* Ti2SiGe3 (Pm): PET-OMat-S (machine-learned potential) volume 15.9 A^3/atom
* SnTiO3, neutral Va(Sn) center in a sheet, 30-atom cell: HSE06 (remark: doubtful) ionization energy 6.45 eV
* VIr5(100) surface (Cmmm), 5.7 Å film: r²SCAN WF 5.16 eV
* TaPt2Se3Te3(010) surface (Cm), 7.7 Å film: HSE06 (remark: doubtful: it includes the strain energy of another functional's geometry) surface energy per unit area 0.44 J m⁻²
* BaAuSn, (100) film, about 10 Å thick (on the ordered crystal's own axes): PBEsol lattice parameter a 8.135 angstrom, unit-cell edge length b 8.395 angstrom, average nearest-neighbor distance 2.969 angstrom, vertical distance between the top and bottom atoms 7.753 angstrom
* Li2AuSn2 (Fddd), Ag(Au) center, 1 in 6: PBEsol density of electronic states g(E) within roughly 0.4 eV on either side of the Fermi level 0.253 states/eV per atom
* La5AgIn4 (P4/mmm), (101) surface, 10.9 Å film: r²SCAN average nearest-neighbor distance 3.246 angstrom, extent of the slab's atomic coordinates along the surface normal 10.41 angstrom, min. internuclear distance 3.097 angstrom
* MgSnAt4 (C2/m), sheet, 2 layers: r2SCAN+D3(BJ) electron affinity 3.35 eV
* ZrV2N4 (Cmcm): r2SCAN+D3(BJ) formation energy -1.35 eV per atom
* CoAu2CuSn4 (P3m1), neutral Au vacancy (next to 1 Au, 1 Cu and 6 Sn), 32-atom cell: r2SCAN+SOC density of electronic states g(E) within roughly 0.4 eV on either side of the Fermi level 0.490 states/eV per atom
* Hf3ZrIn3(0001) surface (P6_3/m), 12.5 Å film: MACE-MPA-0 (machine-learned potential) surface energy per unit area 1.09 J m⁻²
* Cd2In3AlO8 (R-3m), Sn substituting for In, 1 in 6: HSE06 (remark: doubtful: it includes the strain energy of another functional's geometry) ΔE_sub 0.69 eV
* SrPdP (P2_13): PET-OMat-S (machine-learned potential) formation energy -1.00 eV per atom
* calcium carbonate-IIIb(100) surface (P-1), 8.7 Å film: PBEsol surface energy per unit area 0.41 J m⁻²; vs experiment: CaCO3 (R-3c): surface energy 0.23 J/m² (single crystal, solid-vapour)
* MnFe2Ge (I4/mmm): r²SCAN density of electronic states g(E) within roughly 0.4 eV on either side of the Fermi level 0.990 states/eV per atom, spin polarization near the Fermi level -17.02 %, maximum site-projected spin moment 2.274 μ_B
* MgCd2Se3 (Cm), As substituting for Se (site 2 of 6), 1 in 12: mBEEF (remark: doubtful: the moment doesn't fit the electron count, so bands are partly filled on this k-mesh) M_tot per cell 0.775 μ_B, maximum site-projected spin moment 0.228 μ_B
* HfPd5In4 (P4/mmm), neutral Pd vacancy (site 2 of 3), 40-atom cell, from the pure elements: PET-OMAD-S (machine-learned potential) E_f 1.80 eV
* CsCo2Se2 (I4/mmm), Zn substituting for Co, 25% Zn: r²SCAN density of electronic states g(E) within roughly 0.4 eV on either side of the Fermi level 0.260 states/eV per atom, spin polarization near the Fermi level -99.80 %, M_tot per cell 7 μ_B, maximum site-projected spin moment 2.173 μ_B
* Cs2SnHg2Te4(010) surface (C2/m), 9.4 Å film: PBEsol electron affinity 3.31 eV
* Sr2MgS3(10-10) surface (P-3m1), 10.5 Å film: r2SCAN+D3(BJ) surface energy per unit area 1.12 J m⁻²
* In2Ga4Te5Se (Cm): mBJ calculated E_gap 1.52 eV
* ordered HgSe0.4Te0.6 (I-4m2): PBEsol lowest q = 0 optical phonon frequency ν_opt (minus sign if imaginary) 15.77 cm^-1
* In5N2As3 (Cm), Si(N) center, 1 in 6: HSE06 ΔE_sub 0.63 eV
* V3Se (Pm-3n): r²SCAN bulk elastic modulus 192 GPa
* Ca5Ag (C2/m): vdW-DF3-opt2 volume 35.0 A^3/atom
* Ti5AlSb2 (I4/mcm): PET-OMAD-S (machine-learned potential) elastic tensor component C44 44.60 GPa, Poisson's ratio (Voigt–Reuss–Hill average) 0.276, polycrystalline longitudinal elastic wave velocity vl 5.687 km s⁻¹, polycrystalline shear wave velocity 3.164 km s⁻¹, Debye temperature (elastic) 405.2 K
* rhombohedral molybdenum diboride, Mg(Mo) center, 1 in 8: AM05 density of electronic states g(E) within roughly 0.4 eV on either side of the Fermi level 0.235 states/eV per atom
* InSbSe3, sheet: HSE06 (remark: doubtful) ionization energy 5.61 eV
* Ni13Al3 (Amm2), Zn(Al) center (next to 2 Al and 10 Ni), 1 in 6: PBEsol ΔE_sub 0.98 eV
* ZrTiZnGa (F222): PBEsol (remark: doubtful: the k-mesh, or the interpolation on it, may be too coarse) lattice parameter a 5.830 angstrom, unit-cell edge length b 5.861 angstrom
* MgNbPd6 (P4/mmm), neutral Mg vacancy, 32-atom cell: r2SCAN+SOC density of electronic states g(E) within roughly 0.4 eV on either side of the Fermi level 0.636 states/eV per atom
* β-indium(II) selenide, Mn(In) center, 1 in 16: LDA M_tot per cell 4 μ_B, maximum site-projected spin moment 3.826 μ_B